Simulation summary

amorphous HfO2 with 6.7 OH per nm², reaction Hf(NMe2)4 → HfC8H24N4(H)* (in which the surface's O-H bond parts, with what it took from the surface in brackets; Hf(NMe2)4 = tetrakis(dimethylamido)hafnium) at a full inhibitor layer of octylphosphonic acid (bound by OctPO3H2 + OH* → PC8H17O3* + H* + H2O; 5.0 per nm²), less one molecule per cell,, 1.19 nm² cell | ωB97M-V//r²SCAN+rVV10 (remark: not checked against measurements; from a constrained structure, not a true saddle; one patch of a glass that a learned potential made; the reference layer relaxed to a lower form) | transition-state energy referenced to the reactants at infinite separation 2.54 eV | surface reaction barrier starting from the adsorbed state 3.37 eV
clean Cu(111), reaction [C4H9S]* + Cu(hfac)2 → hfac* + [C4H9S]Cu(hfac)* (Cu(hfac)2 = bis(hexafluoroacetylacetonato)copper) at a full inhibitor layer of butanethiol (bound by BuSH → C4H9S* + ½ H2; 6.1 per nm²), supercell area of 1.48 nm² | optB88-vdW//r²SCAN+rVV10 (remark: not checked against measurements; a higher saddle may lie on the way; a surface atom is drawn up, over an unknown barrier; an inhibitor lifts off the surface, over an unknown barrier; includes a rearrangement of the surface; the top may be a constrained point on the way into the layer) | transition-state energy referenced to the reactants at infinite separation 0.66 eV